Q: What does PET-OMat-S (machine-learned potential) give for TaTi2IrO8 (Pmmm) (remark: without LO-TO splitting)?
A: The top zone-centre optical mode is 754 cm⁻¹.

Q: What does DFT (PBEsol) give for PdCuIn (P3m1) (with the lattice vectors of AgCuIn)?
A: The mean density of states in a window of roughly ±0.2 eV centred on E_F is 0.372 states/eV per atom and the ⟨v_F⟩ is 8.314 10⁵ m/s.

Task: estimate the r2SCAN meta-GGA result for Ta3VO10 (Amm2) (+3% shear strain between [001] and [100]) (remark: doubtful).
Answer: harmonic mean of the directional hole effective masses 4.395 m₀

Task: estimate the DFT (PBEsol) result for Ba2La2MnO6 (I4/mmm) (-1.5% [110] uniaxial strain).
Answer: cell length a 3.756 angstrom, c-axis lattice parameter 25.52 angstrom, mass density 6.490 g/cc, average nearest-neighbor distance 2.262 angstrom, shortest Mn–neighbor distance in the first coordination shell 1.878 angstrom and longest Mn–neighbour distance in the first coordination sphere 1.878 angstrom

Q: What does HSE06 hybrid DFT give for CuBr-IV?
A: The calculated VBM–CBM gap is 2.44 eV.
In the lab, CuBr (zincblende, F-43m) shows a band gap of 2.98 eV.

Task: estimate the PET-OMAD-S (machine-learned potential) result for ordered GeS0.5Te0.5 (R-3m).
Answer: isotropic shear modulus μ (Hill approximation) 41.50 GPa, E_VRH 101.7 GPa, elastic stiffness c11 112.8 GPa, elastic stiffness c12 35.95 GPa, elastic stiffness c13 38.25 GPa and elastic stiffness c33 103.5 GPa

Task: estimate the rev-vdW-DF2 result for AlB2-type MgB2.
Answer: E_f -0.07 eV per atom
Measurements on it find a formation enthalpy of -13.3 kcal/mol (298 K).

Task: estimate the PET-MAD-S 1.6 (machine-learned potential) result for InGaAl8As10 (Cm).
Answer: volume 23.4 A^3/atom

Task: estimate the r2SCAN meta-GGA result for Y4AsO4Cl (P2/m) (+1% [010] uniaxial strain).
Answer: strain energy E_s 0.713 meV/atom and stress along the uniaxial loading direction (positive for tension) 1.436 GPa

Q: What does PBE+D3(BJ) give for ScSbTe3 (R3m)?
A: The volume is 29.8 A^3/atom.

Q: What does DFT (PBEsol) give for Sn5Si9 (Imm2) (with the lattice vectors of Ge5Si9)?
A: The calculated VBM–CBM gap is 0.00 eV.

Q: What does r2SCAN meta-GGA give for La2Pd3IrGe4 (P4mm)?
A: The mean density of states in a window of roughly ±0.2 eV centred on E_F is 0.532 states/eV per atom.

Task: estimate the PBE+D3 result for Ge4S7Se (P3m1) (+3% biaxial strain in the (0001) plane, other dimensions held).
Answer: strain energy E_s 18.53 meV/atom and mean in-plane stress σ_∥ (positive = tensile) 4.644 GPa

Q: What does PET-OMAD-S (machine-learned potential) give for Nb6As5P (C2)?
A: The minimum optical phonon frequency ω_min at the Γ point (imaginary modes negative) is 105.0 cm⁻¹.

Q: What does DFT (PBE) give for LaPt2B (P6222)?
A: The E_f is -0.93 eV per atom.

Q: What does LAK give for Al2TaNbO8 (I-4) (remark: doubtful: it includes the strain energy of another functional's geometry)?
A: The E_f is -3.12 eV per atom.